DFT results

r²SCAN+D4 predicts that monoclinic tantalum ditelluride [C2/m] has an exfoliation energy of 21.9 meV/Å² and an exfoliation energy without the dispersion term of 8.8 meV/Å².
r²SCAN+rVV10 gives trigonal Pb2Bi2Se5 [P-3m1] (orbitals: Bi Pb Se) an exfoliation energy of 18.7 meV/Å², a share of Bi s at the top of a free layer's filled states of 3 %, a share of Bi p at the top of a free layer's filled states of 8 %, a share of Pb s at the top of a free layer's filled states of 17 %, a share of Pb p at the top of a free layer's filled states of 4 % and a share of Se s at the top of a free layer's filled states of 3 %.